{"formula": "Cd1 Hg1 S2", "sg": "Pna21", "case": "+1.5% biaxial strain in the (001) plane, other dimensions held", "xc": "r²SCAN", "average electron effective mass [m_0]": 0.08}